a free-standing (001) film of 6 cation layers cut from brookite (Pbca) TiO2, indexed on a 9.2 × 5.4 × 5.1 Å cell, with 7 H2O taken up on each face per 50 Å² cell by r2SCAN+rVV10 (remark: not checked against measurements) => longitudinal surface stress along the 5.44 Å edge of the surface cell (negative if compressive) 0.26 N/m, τ_⊥ (surface stress normal to the 5.44 Å cell edge, tension positive) 0.22 N/m, magnitude of the surface shear stress along the 5.44 Å cell edge 0.03 N/m